Computed values

formula, symmetry, method, result
Sc5GeSe5, C2/m, r²SCAN, plasma energy ħω_p 2.77 eV; root mean square (RMS) electron velocity on the Fermi surface 5.28 ×10⁵ m/s; bulk resistivity × electron mean free path 34.4 ×10⁻¹⁶ Ω m²; lowest free-carrier plasma energy 2.56 eV; ħω_p (max) 3.05 eV; resistivity scaling figure of merit ρλ for the best axis 28.9 ×10⁻¹⁶ Ω m²
Ti3PO2, P-3m1, r²SCAN, imaginary part of the dielectric constant due to interband transitions at 0.5 eV 107; imaginary part of the dielectric constant due to interband transitions at 0.75 eV 75; imaginary part of the dielectric constant due to interband transitions at 1 eV 48; imaginary part of the dielectric constant due to interband transitions at 1.25 eV 40; imaginary part of the dielectric constant due to interband transitions at 1.5 eV 30; imaginary part of the dielectric constant due to interband transitions at 2 eV 15
Sr2MnPt4Si3, P-4m2, r²SCAN, E_f -0.94 eV per atom
lithium holmium tetraphosphate, C2/c, r²SCAN, elastic tensor component C11 136 GPa; elastic tensor component C12 12.0 GPa; elastic tensor component C13 39.0 GPa; elastic tensor component C22 143 GPa; elastic tensor component C23 35.8 GPa; elastic tensor component C33 115 GPa
BaPtCuGa5, Imm2, r²SCAN, elastic shear modulus 38.8 GPa; tensile modulus 98.2 GPa; Poisson coefficient 0.27; density 8.01 g/cm^3; hydrostatic bulk modulus 69.0 GPa; AU 0.29
Pt5Cu7, P2, r²SCAN, Pt 5d PDOS per atom integrated over occupied states 9.1; band center ε_5d − EF of occupied Pt states -3.33 eV; Cu 3d PDOS per atom integrated over occupied states 9.8; band center ε_3d − EF of occupied Cu states -2.51 eV
Ta10Ge7, P-31m, r²SCAN, minimum tantalum–germanium bond distance d_min 2.52 Å; first-neighbor distance r(Ta–Ta) 2.69 Å
TaPd7Pt4, P-1, r²SCAN, cell volume per atom 15.2 A^3/atom